{"formula": "Rb4GaI5", "sg": "I4", "case": "(100) surface, 22.5 Å slab", "xc": "SG4", "ionization potential (IP) [eV]": 4.87}
{"formula": "HgZn3S3Se", "sg": "R3m", "case": "(11-20) surface, 7.8 Å film", "xc": "HISS", "ionization potential (IP) [eV]": 6.82}
{"formula": "AgCd2GaS4", "sg": "I-42m", "case": "(100) surface, 5.7 Å film", "xc": "DFT (r2SCAN)", "ionization potential (IP) [eV]": 6.35}
{"formula": "Ga5P4Sb", "sg": "I-4", "case": "(100) surface, 8.8 Å slab", "xc": "DFT (PBEsol)", "ionization potential (IP) [eV]": 4.69}
{"formula": "ZnBi2F12", "case": "neutral F vacancy (site 3 of 6) in a sheet, 30-atom cell", "xc": "DFT (r2SCAN)", "remark": "doubtful", "ionization potential (IP) [eV]": 8.34}
{"formula": "GaAl2AsSb2", "sg": "I-4m2", "case": "(100) surface, 4.2 Å slab", "xc": "PBEsol+D3(BJ)", "ionization potential (IP) [eV]": 5.04}
{"formula": "CsHO", "sg": "Pnma", "case": "(100) surface, 8.8 Å slab", "xc": "HISS+SOC", "ionization potential (IP) [eV]": 5.19}
{"formula": "Pb3CdS4", "sg": "Imm2", "case": "(100) surface, 4.1 Å slab", "xc": "HSE12+SOC", "ionization potential (IP) [eV]": 5.71}
{"formula": "SnPtO4", "sg": "C2/m", "case": "sheet, 2-layer-thick film", "xc": "r2SCAN+D3(BJ)", "ionization potential (IP) [eV]": 7.68}
{"formula": "Fr5HF4", "sg": "I4/m", "case": "(001) surface, 6.1 Å slab", "xc": "DFT (PBEsol)", "ionization potential (IP) [eV]": 3.27}
{"formula": "InAlPAs", "sg": "Cm", "case": "(010) surface, 6.1 Å slab", "xc": "WC", "ionization potential (IP) [eV]": 5.28}
{"formula": "MgCu2Se2", "sg": "R-3m", "case": "(11-20) surface, 15.7 Å film", "xc": "DFT (r2SCAN)", "ionization potential (IP) [eV]": 4.98}
{"formula": "Cu2HgSiSeTe3", "sg": "Cm", "case": "(010) surface, 8.5 Å film", "xc": "HSEsol", "remark": "doubtful: the cells may differ in a second way, such as a distortion that only some of them made, so their differences needn't come from the stated change", "ionization potential (IP) [eV]": 5.81}
{"formula": "Cr4SnS8", "sg": "F-43m", "case": "(001) surface, 5.0 Å film", "xc": "hybrid DFT (HSE06)", "ionization potential (IP) [eV]": 5.93}
{"formula": "Cs2ThI6", "sg": "Fm-3m", "case": "(111) surface, 13.7 Å slab", "xc": "hybrid DFT (HSE06)", "ionization potential (IP) [eV]": 6.59}
{"formula": "vacancy-ordered double perovskite rubidium hexabromopalladate", "case": "(110) surface, 10.9 Å slab", "xc": "DFT (PBEsol)", "ionization potential (IP) [eV]": 6.31}
{"formula": "LiH2N", "sg": "C2/c", "case": "sheet, 1 layer thick", "xc": "HISS", "ionization potential (IP) [eV]": 5.77}
{"formula": "Al2AsSb", "sg": "Pmc21", "case": "(010) surface, 21.7 Å film", "xc": "HISS", "ionization potential (IP) [eV]": 5.46}
{"formula": "Ga5PSb4", "sg": "Imm2", "case": "(100) surface, 8.5 Å slab", "xc": "hybrid DFT (HSE06)", "ionization potential (IP) [eV]": 5.06}
{"formula": "PbZnSe2", "sg": "P63mc", "case": "sheet, 1 layer thick", "xc": "r2SCAN-L", "remark": "doubtful", "ionization potential (IP) [eV]": 3.05}
{"formula": "HgGeSe", "sg": "Pmn21", "case": "(100) surface, 9.7 Å slab", "xc": "HISS", "ionization potential (IP) [eV]": 5.02}
{"formula": "Rb2Cd2SSe2", "sg": "C2/m", "case": "(110) surface, 4.1 Å slab", "xc": "AM05", "ionization potential (IP) [eV]": 4.16}
{"formula": "ZrTeHI", "sg": "R3m", "case": "sheet, 1 layer thick", "xc": "HSE06+D3(BJ)", "remark": "doubtful", "ionization potential (IP) [eV]": 4.75}
{"formula": "CuBiS2", "sg": "R-3m", "case": "(11-20) surface, 8.3 Å slab", "xc": "HLE16", "ionization potential (IP) [eV]": 6.45}
{"formula": "Al2BP3", "case": "(100) film, ~7 Å thick, indexed on the ordered crystal's axes, outermost P replaced by As", "xc": "hybrid DFT (HSE06)", "ionization potential (IP) [eV]": 5.83}
{"formula": "SnSi8C", "sg": "R3m", "case": "(11-20) surface, 3.8 Å slab", "xc": "HISS", "ionization potential (IP) [eV]": 5.59}
{"formula": "strontium telluride", "sg": "P63/mmc", "case": "(10-10) surface, 15.9 Å slab", "xc": "hybrid DFT (HSE06)", "ionization potential (IP) [eV]": 5.66}
{"formula": "In2GaAlS6", "sg": "C2/c", "case": "(010) surface, 7.8 Å slab", "xc": "DFT (PBEsol)", "ionization potential (IP) [eV]": 5.98}
{"formula": "Y2O2BrI", "sg": "P4mm", "case": "sheet, 2 layers", "xc": "rVV10", "ionization potential (IP) [eV]": 6.29}
{"formula": "MgHg2ZnTe4", "sg": "R3m", "case": "(11-20) surface, 4.5 Å slab", "xc": "vdW-DF-cx", "ionization potential (IP) [eV]": 5.38}
{"formula": "W2S3Te", "case": "vanadium at the W position (next to 5 S and 1 Te) in a sheet, site fraction 1/12", "xc": "DFT (PBEsol)", "remark": "doubtful", "ionization potential (IP) [eV]": 5.68}
{"formula": "GaAlAsSb", "sg": "Pmc21", "case": "(010) surface, 7.2 Å film", "xc": "TASK", "ionization potential (IP) [eV]": 4.78}